formula; symmetry; case; functional; result
(0001) Mo₂TaTi₂ surface; R-3m; 9.2 Å film; HSE06; density of states within about 0.2 eV of the Fermi level 0.944 states/eV per atom
Ba2Ca3Ag2; C2/m; (110) surface, 12.6 Å film; r2SCAN; density of states within about 0.2 eV of the Fermi level 0.957 states/eV per atom
(100) NiNb₅ surface; Cmmm; 9.1 Å film; r2SCAN; density of states within about 0.2 eV of the Fermi level 1.141 states/eV per atom
(110) Ti₈N₃O₂ surface; C2/m; 15.1 Å film; r2SCAN; density of states within about 0.2 eV of the Fermi level 0.666 states/eV per atom
MnRhPtAl; F-43m; -; WC; "density of states within about 0.2 eV of the Fermi level 0.513 states/eV per atom; mean Fermi velocity 4.376 10⁵ m/s; spin polarisation near the Fermi level -17.35 %; largest spin moment on one atom 3.560 μB"
(110) ZnPdBaSb₂ surface; P4/nmm; 7.1 Å film; vdW-DF2; density of states within about 0.2 eV of the Fermi level 0.472 states/eV per atom
(10-10) GaZnAu₆Ba₂ surface; R-3m; 7.9 Å film; HSE06; density of states within about 0.2 eV of the Fermi level 0.321 states/eV per atom
Zr6PdIn; I4/mmm; -; WC; density of states within about 0.2 eV of the Fermi level 0.859 states/eV per atom
(100) W₂B₃ surface; Imm2; 4.5 Å film; PBEsol; density of states within about 0.2 eV of the Fermi level 0.440 states/eV per atom
LaPd2Ga; P63/mmc; (10-10) surface, 11.4 Å film; PBEsol; density of states within about 0.2 eV of the Fermi level 0.580 states/eV per atom
(110) CrGeO₄ surface; I4₁md; 8.8 Å film; PBEsol; "density of states within about 0.2 eV of the Fermi level 0.312 states/eV per atom; spin polarisation near the Fermi level 100 %; largest spin moment on one atom 1.984 μB"
(110) InIr₂W surface; P4/mmm; 4.0 Å film; r2SCAN+SOC; density of states within about 0.2 eV of the Fermi level 0.848 states/eV per atom
Ni₃Ge₂; Pmma; -; HSE06; density of states within about 0.2 eV of the Fermi level 0.368 states/eV per atom
CaMg3; P63/mmc; (10-11) surface, 15.7 Å film; HSE06; density of states within about 0.2 eV of the Fermi level 0.529 states/eV per atom
PtSi; I4/mcm; -; MS-PBEl; density of states within about 0.2 eV of the Fermi level 0.176 states/eV per atom
MgYAuAg; -; (110) film, about 7 Å thick, with Hg for the outermost Ag; TM; density of states within about 0.2 eV of the Fermi level 0.771 states/eV per atom